First-principles data

As1 Pd1 Te1 (P213, No. 198)
functional: r2SCAN
colour CIELAB (L*): 77
colour CIELAB (a*): 4
colour CIELAB (b*): -6
colour CIELAB (C*): 8

scandium rhodium aluminum silicide Sc3RhAl3Si2 (P-62m, No. 189)
functional: r2SCAN
mean Bader charge (Sc): 1.52 e
mean Bader charge (Rh): -3.83 e
mean Bader charge (Al): 1.46 e
mean Bader charge (Si): -2.56 e

C5H8O7P2S2 (C2/c, No. 15)
functional: r2SCAN+rVV10
energy above hull: 113 meV/atom
cohesive energy: 4.66 eV/atom
density: 2.04 g/cm³

C2 K1 O6 Pb1 (C2/c, No. 15)
functional: r2SCAN
plasma frequency: 2.36 eV
rms Fermi velocity: 3.59 ×10⁵ m/s
resistivity times mean free path: 33.3 ×10⁻¹⁶ Ω m²
lowest plasma frequency: 0.15 eV
highest plasma frequency: 2.99 eV
resistivity times mean free path along best axis: 21.0 ×10⁻¹⁶ Ω m²

barium copper palladium fluoride BaCuPdF6 (C2, No. 5)
functional: r2SCAN
site moments (Cu): -0.77 μB
site moments (Pd): 1.40 μB

Ca-Ga-Al compound Ca2Ga3Al (Fmmm, No. 69)
functional: r2SCAN
states at the Fermi level: 0.46 per eV per atom

Y-Ir-Zn-Ga compound Y2Ir3ZnGa4 (P-4m2, No. 115)
functional: r2SCAN
interband ε2 (3 eV): 11
interband ε2 (5 eV): 8.3

cesium tin iodide Cs3Sn2I9 (P-3m1, No. 164)
functional: r2SCAN+rVV10
mean Bader basin volume (Cs): 41.8 Å³
mean Bader basin volume (Sn): 20.4 Å³
mean Bader basin volume (I): 49.8 Å³

V4Ge2CN (P-3m1)
functional: r2SCAN
energy of formation: -0.7 eV/atom

MoO2(HPO4)·H2O (P21/m, No. 11)
functional: GW (G0W0@r2SCAN)
theoretical band gap: 6.0 eV

Hf-Zr-Ti-Rh compound HfZrTiRh (Imm2, No. 44)
functional: r2SCAN
remark: metallic, and in good metals electrons carry most of the heat
bulk over shear modulus: 2.66
longitudinal sound speed: 4.59 km/s
transverse sound speed: 2.30 km/s
mean sound speed: 2.58 km/s
Debye temperature: 291 K
minimum lattice thermal conductivity: 0.73 W/(m K)

magnesium niobium vanadium oxide MgNb2V2O8 (C2, No. 5)
functional: HSE06
sizes of the largest moments within atomic spheres (V): 2.14 μB

tantalum cobalt phosphide Ta5Co4P4 (I4/m, No. 87)
functional: r2SCAN
states at Fermi level with spin-orbit coupling: 0.53 per eV per atom
cohesive energy with spin-orbit coupling: 6.10 eV/atom

Nb2Ir2InBi (I-42d)
functional: r2SCAN shifted to the HSE06 gap
refractive index at long wavelengths: 4.39
electronic permittivity: 19.3
refractive index at 589 nm: 6.15
birefringence at long wavelengths: 0.001
birefringence at 589 nm: 0.227
onset of direct absorption at 1 per μm: 1.47 eV

iron osmium chloride Fe2OsCl8 (P1, No. 1)
functional: r2SCAN+U+rVV10
volume: 23 Å³/atom

Ag2 S2 Se2 Si1 Sr1 (C2, No. 5)
functional: r2SCAN
bulk over shear modulus: 2.68
longitudinal sound speed: 3.71 km/s
transverse sound speed: 1.85 km/s
mean sound speed: 2.08 km/s
Debye temperature: 215 K
minimum lattice thermal conductivity: 0.50 W/(m K)

Ag2 B1 F1 O2 (Cmcm, No. 63)
functional: r2SCAN
electron density of states mass: 0.81 m_e
effective density of conduction states at 300 K: 1.8e+19 per cm³
distance to the next conduction band: 2.26 eV
hole mass: 3.6 m_e
hole density of states mass: 5.7 m_e
effective density of valence states at 300 K: 3.4e+20 per cm³

NaDyS2 (R-3m)
functional: r2SCAN
quadrupole coupling size (S): 0.059 MHz
highest NQR line (S): 0.029 MHz

calcium vanadium manganese phosphide CaVMnP2 (I-4m2, No. 119)
functional: r2SCAN
net moment: 0.4 μB/atom

B2 Ni5 O10 Sn1 (Pnma, No. 62)
functional: r2SCAN+U
largest spin moment within a sphere: 1.70 μB
mean spin splitting in the top 1 eV of filled states: 0.006 eV
mean spin splitting in the bottom 1 eV of empty states: 0.003 eV
best other order less best altermagnet: 0.6 meV per magnetic atom

CH3LaO7S (P43, No. 78)
functional: r2SCAN+rVV10
shear modulus: 20.0 GPa
Young's modulus: 52.6 GPa
Poisson ratio: 0.31
density: 3.50 g/cm³
hydrostatic bulk modulus: 46.7 GPa
universal anisotropy index: 1.5

gold aluminum sulfide AuAlS2 (C2/c, No. 15)
functional: r2SCAN
hole mass (at 8° from c): 0.27 m_e
hole mass (along b): 0.95 m_e
hole mass (at 8° from the normal to the bc plane): 1.2 m_e

cesium neodymium copper selenide CsNd2CuSe4 (Cmcm, No. 63)
functional: r2SCAN+rVV10
quadrupole coupling size (Cu): 13.6 MHz
highest NQR line (Cu): 7.24 MHz

Ba-Pt-Zn-In compound BaPtZnIn2 (P4/nmm, No. 129)
functional: r2SCAN
plasma frequency: 4.19 eV
rms Fermi velocity: 5.26 ×10⁵ m/s
resistivity times mean free path: 15.8 ×10⁻¹⁶ Ω m²
lowest plasma frequency: 2.87 eV
highest plasma frequency: 4.71 eV
resistivity times mean free path along best axis: 12.3 ×10⁻¹⁶ Ω m²

barium manganese iron oxide BaMn3Fe3O11 (Cmcm, No. 63)
functional: r2SCAN+U shifted to the HSE06 gap
theoretical onset above band gap: 0.31 eV
onset of direct absorption at 10 per μm: 3.40 eV
direct absorption at 589 nm: 0.015 per μm
efficiency of an ideal solar cell 0.5 μm thick by direct absorption: 13.3 %

La4Ir2Pd (C2/m)
functional: r2SCAN
unscreened plasma energy of free electrons: 3.50 eV
least unscreened plasma energy over polarisations: 3.33 eV
lowest plasmon: 10.64 eV
plasmonic quality −ε1/ε2 at 633 nm: 0.05
sunlight absorbed by an opaque piece: 49 %
daylight through a 10 nm film: 39 %

C30H28B2N2O4 (P-1, No. 2)
functional: r2SCAN+rVV10
electron density of states mass: 7.7 m_e
effective density of conduction states at 300 K: 5.4e+20 per cm³
distance to the next conduction band: 0.22 eV
hole mass: 10 m_e
hole density of states mass: 9.3 m_e
effective density of valence states at 300 K: 7.1e+20 per cm³

calcium lanthanum germanide Ca3La3Ge4 (Amm2, No. 38)
functional: r2SCAN
electrons per atom (filled shells, La 5d): 2.3
band centre from the Fermi level (filled shells, La 5d): -1.49 eV
electrons per atom (filled shells, La 4f): 0.1
band centre from the Fermi level (filled shells, La 4f): -1.05 eV
electrons per atom (filled shells, Ge 4s): 1.5
band centre from the Fermi level (filled shells, Ge 4s): -7.87 eV

copper scandium telluride CuScTe2 (P2/m, No. 10)
functional: r2SCAN+rVV10
interband onset: 0.84 eV
sunlight absorbed by an opaque piece: 59 %
daylight through a 10 nm film: 37 %
width of hyperbolic range: 0.00 eV
mean interband ε2 from 800 to 2500 nm: 5.5

F3 O3 Tl3 W1 (R3, No. 146)
functional: r2SCAN shifted to the HSE06 gap with spin–orbit coupling
refractive index at 589 nm (across c): 2.15
refractive index at 589 nm (along c): 2.04

gadolinium uranium sulfide Gd2US5 (Pnma, No. 62)
functional: r2SCAN shifted to the HSE06 gap
theoretical onset above band gap: 0.08 eV
onset of direct absorption at 10 per μm: 2.82 eV
direct absorption at 589 nm: 2.1 per μm
efficiency of an ideal solar cell 0.5 μm thick by direct absorption: 27.3 %

Cr4 Cu3 O24 P6 (P-1, No. 2)
functional: r2SCAN+U
hole mass (at 21° from [101]): 19 m_e
hole mass (at 15° from [11−1]): 31 m_e